First-principles data

crystal & symmetry & case & observed & method & remark & surface energy per unit area [J/m²] \\
\hline
Al1 Ga1 In1 P3 (0 1 0) & Cm & 6.0 Å film & - & GGA-PBE & - & 0.77 \\
Pd (0 0 1) & Fm-3m & 17.7 Å film & Pd (fcc, Fm-3m): mean surface energy = 2.1 J/m² & EAM (force field) & - & 1.36 \\
As2 Fe2 Sr1 (1 0 1) & I4/mmm & 11.3 Å film & - & r²SCAN & doubtful: it includes the strain energy of another functional's geometry & 1.37 \\
C2 Cr1 Mo3 N2 (11-20) & P-6m2 & 5.6 Å film & - & SevenNet-l3i5 (machine-learned potential) & - & 2.28 \\
rutile GeO2 (1 0 0) & P4_2/mnm & 11.1 Å film & - & GGA-PBE & doubtful: it includes the strain energy of another functional's geometry & 0.86 \\
Al1 Ga1 O3 (11-20) & R3c & 4.9 Å film & - & WC & doubtful: it includes the strain energy of another functional's geometry & 1.80 \\
Ga2AlN3 & Imm2 & (010) surface, 4.8 Å film & - & r²SCAN & doubtful: it includes the strain energy of another functional's geometry & 2.22 \\
orthorhombic PtSi (0 1 0) & - & 7.2 Å film & - & GGA-PBEsol & - & 1.72 \\
Al1 N3 Sc2 (0 0 1) & Immm & 4.6 Å film & - & LDA & doubtful: it includes the strain energy of another functional's geometry & 3.41 \\
CoZn & P6/mmm & (10-10) surface, 15.5 Å film & - & revPBE & doubtful: it includes the strain energy of another functional's geometry & 1.46 \\
BaS2 & Cmmm & (100) surface, 6.5 Å film & - & GGA-PBE & - & 0.88 \\
Pt3 Sc2 Si2 (0 1 0) & Pbam & 4.3 Å film & - & MACE-MPA-0 (machine-learned potential) & - & 1.54 \\
S1 Se1 Zn2 (0 1 0) & Cm & 5.8 Å film & - & PET-OMAD-S (machine-learned potential) & - & 0.47 \\
Fe2 Ni1 Ru1 (1 1 0) & P4/mmm & 8.4 Å film & - & GGA-PBE & doubtful: it includes the strain energy of another functional's geometry & 2.12 \\
hexagonal Laves phase TaCr2 (10-10) & - & 12.6 Å film & - & GGA-PBEsol & doubtful & 3.52 \\
rock-salt ScN (1 1 0) & - & 9.5 Å film & - & LDA & doubtful: it includes the strain energy of another functional's geometry & 3.18 \\
MgGeN2 & R3m & (11-20) surface, 9.6 Å film & - & r2SCAN+D3(BJ) & doubtful: it includes the strain energy of another functional's geometry & 1.54 \\
Ru2 Ta1 Ti1 (1 1 0) & Fm-3m & 6.6 Å film & - & GGA-PBE & - & 2.25 \\
In1 Se1 Te1 Y1 (11-20) & R3m & 8.4 Å film & - & GGA-PBEsol & - & 0.55 \\
body-centered cubic K (1 1 0) & - & 7.4 Å film & K (bcc, Im-3m): mean surface energy = 0.149 J/m² & vdW-DF2 & - & 0.19 \\
Ge1 O4 Si1 (1 0 0) & P2_1 & 4.3 Å film & - & GGA-PBEsol & - & 0.47 \\
δ-TiH2 (1 1 1) & - & 17.9 Å film & - & GGA-PBEsol & doubtful: it includes the strain energy of another functional's geometry & 1.58 \\
Cd1 Pb3 Rh2 (1 1 0) & Fmm2 & 10.0 Å film & - & GGA-PBEsol & doubtful: it includes the strain energy of another functional's geometry & 0.96 \\
Pb4SnS5 & Immm & (010) surface, 8.7 Å film & - & LDA & - & 0.37 \\
hcp Cu (10-10) & - & 6.6 Å film & Cu (Fm-3m): mean surface energy = 1.6 J/m² (just below melting point, approximate) & GGA-PBE & doubtful: it includes the strain energy of another functional's geometry & 1.74 \\
hcp Pb (0001) & P6_3/mmc & 8.9 Å film & Pb (fcc, Fm-3m): mean surface energy = 0.56 J/m² & GGA-PBEsol & - & 0.49 \\
Ruddlesden-Popper Ba2ZrO4 & I4/mmm & (001) surface, 20.2 Å film & - & LDA & doubtful: it includes the strain energy of another functional's geometry & 0.68 \\
rock-salt ScP & Fm-3m & (001) surface, 10.6 Å film & - & GGA-PBE & - & 0.75 \\
Fe3 Ni1 (0 1 0) & Cmmm & 5.8 Å film & - & optB86b-vdW & doubtful: it includes the strain energy of another functional's geometry & 2.64 \\
Mn1 O4 V1 (1 0 0) & Cmmm & 9.5 Å film & - & GGA-PBE & - & 0.62 \\
Al1 As1 Ga4 P4 (1 0 0) & Imm2 & 5.8 Å film & - & MS2 & doubtful: it includes the strain energy of another functional's geometry & 0.94 \\
C2 Ge1 Si3 (1 1 0) & C222_1 & 4.5 Å film & - & PET-OMAD-S (machine-learned potential) & - & 1.33 \\